| Crystal | Space group | Functional | Result | lab value |
|---|---|---|---|---|
| NiPdCu₂In₂ | P6̄m2 | GGA-PBE | density 9.150 g/cm³; mean distance to the nearest neighbour 2.602 Å; lattice constant a 4.505 Å; lattice constant c 5.387 Å; mean distance from the Pd site to its 11 nearest neighbours 2.808 Å | - |
| Ge₂BiInTe₅ | R3m | rev-vdW-DF2 | density 6.654 g/cm³; mean distance to the nearest neighbour 2.952 Å; lattice constant a 4.258 Å; lattice constant c 52.78 Å; mean distance from the In site to its 6 nearest neighbours 3.045 Å | - |
| Sn₂SbAuS₅ | P3m1 | GGA-PBE | density 5.367 g/cm³; mean distance to the nearest neighbour 2.653 Å; lattice constant a 3.981 Å; mean distance from the S site to its first shell of neighbours 2.973 Å | - |
| ordered Cd₀.₅Zn₀.₅Se | P6₃mc | GGA-PBE | density 5.222 g/cm³; mean distance to the nearest neighbour 2.536 Å; lattice constant a 4.214 Å; lattice constant c 13.88 Å; mean distance from the Se site to its 4 nearest neighbours 2.591 Å | - |
| Ti₂PbSnO₆ | R3̄ | GGA-PBE | density 5.400 g/cm³; mean distance to the nearest neighbour 2.009 Å; lattice constant a 5.558 Å; lattice constant c 17.85 Å; mean distance from the Ti site to its 6 nearest neighbours 2.050 Å | - |
| hydrogen | Cmmm | r²SCAN+D3(BJ) | density 0.123 g/cm³; mean distance to the nearest neighbour 0.741 Å; shortest distance from H to its first shell of neighbours 0.741 Å; longest distance from H to its first shell of neighbours 0.741 Å | H2 (solid, P63/mmc): density 0.088 g/cm³ |
| Pb₂SnTiO₆ | Pm | GGA-PBE | density 8.166 g/cm³; mean distance to the nearest neighbour 2.060 Å; lattice constant a 4.286 Å; lattice constant b 4.023 Å; lattice constant c 7.984 Å; β of the conventional cell 90.22 ° | - |
| Pb₂TiNbO₆ | Pmm2 | rev-vdW-DF2 | density 8.386 g/cm³; mean distance to the nearest neighbour 2.117 Å; lattice constant a 4.013 Å; lattice constant b 8.023 Å; lattice constant c 4.005 Å; mean distance from the Ti site to its 5 nearest neighbours 1.994 Å | - |
| Pb2CrSe2Te | P3m1 | GGA-PBEsol | density 8.152 g/cm³; mean distance to the nearest neighbour 2.804 Å; lattice constant a 3.898 Å; lattice constant c 11.64 Å; mean distance from the Cr site to its 6 nearest neighbours 2.642 Å | - |
| h-scandium(III) nitride | - | GGA-PBE | density 3.604 g/cm³; mean distance to the nearest neighbour 2.154 Å; lattice constant a 3.731 Å; lattice constant c 4.506 Å; mean distance from the Sc site to its 4 nearest neighbours 2.179 Å | ScN (Fm-3m): density 4.298 g/cm³ (X-ray) |
| C-type lanthanum(III) oxide | - | GGA-PBE | density 5.808 g/cm³; mean distance to the nearest neighbour 2.432 Å; lattice constant a 11.42 Å; mean distance from the La site to its 6 nearest neighbours 2.456 Å | density 5.898 g/cm³ (cubic), a = 11.286 Å (cubic, powder, 298 K, minority phase in V-Fe-Ti-Cr-La alloy, 2 at% La, XRD Rietveld refinement) |
| GaFe₃O₆ | R3 | GGA-PBEsol | density 5.677 g/cm³; mean distance to the nearest neighbour 1.915 Å; lattice constant a 4.981 Å; lattice constant c 13.61 Å; mean distance from the Ga site to its 6 nearest neighbours 2.003 Å | - |